First-principles data

The reaction [C2H3O2]* + Mo(C6H6)2 → [C2H3O2]Mo(C6H6)* + C6H6 at a full inhibitor layer of acetic acid (bound by AcOH + OH* → C2H3O2* + H2O; 3.4 per nm²) on amorphous SiO2 with 4.1 OH per nm² (1.45 nm² cell) was studied in HSE06-D3(BJ)//r²SCAN+rVV10 (remark: not checked against measurements; a structure isn't fully relaxed; from a constrained structure, not a true saddle; one patch of a glass that a learned potential made; the slab has a lower form), where its ΔE‡ relative to the separated reactants equals 1.48 eV.

Within r²SCAN+rVV10, the reaction HfCp(NMe2)3 → C11H22HfN3* + H* (by C-H scission; HfCp(NMe2)3 = (cyclopentadienyl)tris(dimethylamido)hafnium) at a full inhibitor layer of methanesulfonic acid (bound by MeSO3H → CH3SO3* + ½ H2; 6.1 per nm²) on clean W(110) surface (simulation cell cross-section 1.48 nm²) (remark: not checked against measurements; an inhibitor lifts off the surface, over an unknown barrier; an unconfirmed saddle; includes a rearrangement of the surface; the inhibitors move aside, over an unknown barrier) is found to have a ΔE‡ relative to the separated reactants of 0.71 eV, an activation energy from the adsorbed state of 1.55 eV and a ΔETS, inhibited minus uninhibited surface, each at its best site of 3.92 eV.